Mg<sub>3</sub>Y<sub>3</sub>Rh<sub>2</sub>Zn intermetallic (P31m) by PBEsol => DOS near E<sub>F</sub> (about ±0.4 eV) 0.652 states/eV per atom
ZrCuAl intermetallic (P-62m), (10-10) facet, slab thickness = 22.7 Å by r2SCAN+D3(BJ)-ATM => work function Φ 3.6 eV
La<sub>2</sub>Pt<sub>4</sub>AuSn<sub>3</sub> intermetallic (P-4m2), neutral Pt on the La site (Pt<sub>La</sub>), 30-site supercell by r²SCAN => DOS near E<sub>F</sub> (about ±0.4 eV) 0.528 states/eV per atom
Al<sub>4</sub>GaInSe<sub>3</sub>Te<sub>3</sub> (Cm) by optB88-vdW (remark: doubtful: it includes the strain energy of another functional's geometry) => energy of mixing ΔE<sub>mix</sub> (reference states: InGa<sub>5</sub>Te<sub>3</sub>Se<sub>3</sub> and InAl<sub>5</sub>Te<sub>3</sub>Se<sub>3</sub>, both in space group Cm) -3.665 meV per atom
B-O<sub>5</sub>Ta<sub>2</sub> (C2/c), (001) facet, slab thickness = 13.4 Å by r²SCAN => ionization energy 8.7 eV
Ba4NiO6 (R-3c), neutral O vacancy, 44-atom cell, from the pure elements by HSE06 => defect formation enthalpy ΔH<sub>f</sub> 0.4 eV
Ni<sub>3</sub>AuSn<sub>6</sub> intermetallic (R-3m) by r²SCAN => a-axis lattice constant 4.273 Å, length of lattice vector c 37.60 Å, density 9.091 g/cm3, average distance from each atom to its closest neighbor 2.650 Å, shortest interatomic distance 2.613 Å
CsVCl<sub>6</sub> (cesium vanadium chloride) (F-43m), (110) facet, slab thickness = 7.1 Å by PBEsol => theoretical minimum vertical band gap 1.019 eV
Pt<sub>3</sub>Sn<sub>4</sub> intermetallic (C2/m), (110) facet, slab thickness = 8.0 Å by PET-OMat-S (machine-learned potential) => surface formation energy 0.9 J/m^2
CrAl<sub>2</sub> intermetallic (I4<sub>1</sub>/amd), (001) facet, slab thickness = 17.3 Å by PBEsol => net magnetization 0.8 μ_B/atom
Sc<sub>3</sub>Pt<sub>2</sub>Ga<sub>3</sub> intermetallic (P-62m), (10-10) facet, slab thickness = 18.3 Å by HSE06 => theoretical band gap 0.0 eV
MgPb<sub>3</sub>Sn<sub>2</sub>Te<sub>6</sub> (magnesium lead tin telluride) (P-1), neutral missing Te atom (v<sub>Te</sub>) (next to 2 Mg, 3 Pb and 1 Sn), relative to the pure elements, supercell of 36 atoms by optB86b-vdW (remark: doubtful: it includes the strain energy of another functional's geometry) => defect formation enthalpy ΔH<sub>f</sub> 2.3 eV
K2NaNbSe4 (I-42m), (100) surface, 12.0 Å film by HISS (remark: doubtful: it includes the strain energy of another functional's geometry) => surface formation energy 0.2 J/m^2
HfCo<sub>6</sub>Ga<sub>5</sub> intermetallic (Cmmm), (010) facet, slab thickness = 12.2 Å by r²SCAN (remark: doubtful) => net magnetization 0.3 μ_B/atom
GeSbTe<sub>3</sub> (R-3) by rVV10 => V/N 34 Å³/atom
Al3PAs2 (Imm2) by MACE-MPA-0+D3(BJ) (machine-learned potential) => V/N 22 Å³/atom
Hf<sub>3</sub>Te<sub>2</sub> (hafnium telluride) (I4/mmm), Pb at the Hf position (Pb<sub>Hf</sub>) (13-fold site), 1/15 substitution by OFR2 (remark: doubtful: it includes the strain energy of another functional's geometry) => ΔE<sub>sub</sub> 1.7 eV
Co<sub>3</sub>Ga<sub>4</sub> intermetallic (R-3m), (0001) facet, slab thickness = 6.4 Å by HSE06 => theoretical band gap 0.0 eV
O<sub>16</sub>Pt<sub>4</sub>S<sub>3</sub>Se (Imm2) by PBE0-1/3 => theoretical band gap 3.2 eV
PrZnSbO (P4/nmm), (100) surface, 6.1 Å film by SevenNet-0 (machine-learned potential) => surface formation energy 0.7 J/m^2
In<sub>7</sub>Te<sub>10</sub> (indium telluride) (R32) by TM (remark: doubtful: it includes the strain energy of another functional's geometry) => enthalpy of formation -0.3 eV/atom
NiPdCu<sub>4</sub>Si<sub>2</sub> (nickel palladium copper silicide) (Cmmm) by r²SCAN => density 8.306 g/cm3, average distance from each atom to its closest neighbor 2.455 Å, mean Ni–neighbor distance (12 nearest neighbors) 2.554 Å, mean Pd–neighbor distance (12 nearest neighbors) 2.576 Å
YScIr intermetallic (Pnma), (001) facet, slab thickness = 17.1 Å by PBEsol => DOS near E<sub>F</sub> (about ±0.2 eV) 1.006 states/eV per atom
Nb<sub>2</sub>Mo<sub>4</sub>IrAl intermetallic (Pm), neutral Nb on the Ir site (Nb<sub>Ir</sub>), 32-site supercell by PBEsol => DOS near E<sub>F</sub> (about ±0.4 eV) 0.898 states/eV per atom